Computed values

* trigonal TiPtTe4 (P-3m1, #164), As_Te (next to 3 Ti), sublattice concentration 1/16: r²SCAN+D3(BJ) (remark: doubtful) electronic density of states near the Fermi level (within about 0.4 eV) 0.326 states/eV per atom
* monoclinic WAl5 (C2/c, #15), Hf_W, sublattice concentration 1/6: r2SCAN lattice parameter along the a axis 8.535 Å, b-axis lattice constant 4.930 Å, cell parameter along the c axis 9.228 Å, average distance from the dopant site to its 12 nearest neighbors 2.825 Å, volume change per atom 1.765 %
* tetragonal ZrS (P4/nmm, #129), (1 0 0) surface plane, film 12.5 angstroms in thickness: PBEsol surface energy per unit area 1.29 J/m²
* cubic CaCu6O8 (Fm-3m, #225), Fe_Cu, sublattice concentration 1/24: r2SCAN (remark: doubtful: the cells may be in different spin or electronic states, so their differences needn't come from the stated change) electronic density of states near the Fermi level (within about 0.4 eV) 0.264 states/eV per atom
* FeAs, (001) film, about 9 Å thick: HISS (remark: not the ground state) net magnetic moment μ 1.17 μB/atom
* tetragonal Ag2CuInS4 (I-4, #82), Li_i^×, supercell size: 32 atoms: PBEsol electronic density of states near the Fermi level (within about 0.4 eV) 0.559 states/eV per atom
* Ta4NiAl (P4/mcc): r²SCAN-L electronic density of states near the Fermi level (within about 0.4 eV) 0.744 states/eV per atom
* Hf3PtS8, Pt_Hf^× (site 1 of 2) in a sheet, 36-atom supercell, referenced to the pure elements: PBEsol formation energy E_f 3.66 eV
* trigonal Pb3Hf2TiO9 (P3m1, #156), Nb_Hf (site 1 of 2), sublattice concentration 1/4: HSE06 computed widest band gap in the vicinity of the Fermi level 3.290 eV, computed gap between the highest occupied and lowest unoccupied levels 0.000 eV, total magnetic moment per cell 1 μB, highest spin moment of any atom 0.434 μB
* chalcopyrite AgAlS2, Bi_Ag, sublattice concentration 1/8: r2SCAN substitution energy E_sub 2.34 eV
* trigonal Zr6CN2 (P-31m, #162), C_i^×, 27-atom supercell, referenced to the pure elements: TM (remark: doubtful: it includes the strain energy of another functional's geometry) formation energy E_f -2.21 eV
* hexagonal NiS, P_S, 16.7% P-doped, under -1.5% (0001) epitaxial strain: PBEsol lattice parameter along the a axis 3.355 Å, cell parameter along the c axis 5.175 Å, average distance from the dopant site to its 6 nearest neighbors 2.244 Å, volume change per atom 0.404 %
* tetragonal MoRh (P4/mmm, #123), (1 1 0) surface plane, film 9.6 angstroms in thickness: HSE06 electron work function 4.39 eV
* orthorhombic ordered In0.5Ga0.5As (Pmc2_1, #26), V_As^× (site 2 of 2), 32-atom supercell, referenced to the pure elements: LDA (remark: doubtful: it includes the strain energy of another functional's geometry) formation energy E_f 2.70 eV
* BeSiAs2 (Pmn21): SevenNet-0 (machine-learned potential) formation energy from the elements -0.19 eV/atom
* monoclinic AgCuO2 (P2_1/c, #14), (0 1 0) surface plane, film 8.2 angstroms in thickness: LDA electron work function 6.09 eV
* MgTiZn2 (Fm-3m), (110) surface, 8.9 Å film: r2SCAN electron work function 4.41 eV
* hexagonal CaYS2 (P6_3/mmc, #194), (11-20) surface plane, film 9.7 angstroms in thickness: r2SCAN electron work function 2.55 eV
* monoclinic CdZn5SeTe5 (Cm, #8), Se_i^×, 36-atom supercell, referenced to the pure elements: PBEsol formation energy E_f 1.00 eV
* monoclinic Ta3NbNi2Si4 (Cm, #8): BLYP electronic density of states near the Fermi level (within about 0.4 eV) 0.310 states/eV per atom
* Pb2SnSTe2 (Cm): SevenNet-l3i5 (machine-learned potential) V/N 31.6 Å^3/atom
* tetragonal RbMgSb (P4/nmm, #129): r2SCAN lattice parameter along the a axis 4.892 Å, cell parameter along the c axis 8.562 Å
* ScAsSe (Pnma), (001) surface, 4.5 Å film: HSE06 computed band gap 0.88 eV
* barytocalcite BaCaC2O6, (0 1 0) surface plane, film 10.4 angstroms in thickness: HISS computed lowest direct band-gap energy E_dir 6.521 eV
* tetragonal CaCo2SiP (I4mm, #107): r2SCAN lattice parameter along the a axis 3.802 Å, cell parameter along the c axis 9.793 Å
* tetragonal Ga3Al2As2Sb3 (I-4m2, #119), (1 0 0) surface plane, film 8.4 angstroms in thickness: MACE-MPA-0 (machine-learned potential) (remark: doubtful: the cells may differ in a second way, such as a distortion that only some of them made, so their differences needn't come from the stated change) surface energy per unit area 0.48 J/m²
* ZnAl3, (110) film, thickness ≈ 8 Å, indexed as {100} in the underlying cubic cell, In substituted for the outermost Al: HSE06 computed band gap 0.00 eV
* Ni3InSn2 (P6/mmm), neutral Sn vacancy, 36-atom cell: optB88-vdW electronic density of states near the Fermi level (within about 0.4 eV) 0.473 states/eV per atom
* rhombohedral NiAu3As8 (R-3, #148): r2SCAN electronic density of states near the Fermi level (within about 0.4 eV) 0.400 states/eV per atom
* cubic ScAu2Zn (Fm-3m, #225), Ta_Sc, sublattice concentration 1/8: r2SCAN substitution energy E_sub 2.40 eV
* rhombohedral La2AuAl6Ge4 (R-3m, #166), (10-11) surface plane, film 11.0 angstroms in thickness: PBEsol electron work function 3.52 eV
* orthorhombic Rh4CuNi3Al4 (Amm2, #38): SevenNet-l3i5 (machine-learned potential) (remark: doubtful) enthalpy of mixing ΔH_mix from the Fmmm end members RhCuAl and RhNiAl 5.357 meV atom⁻¹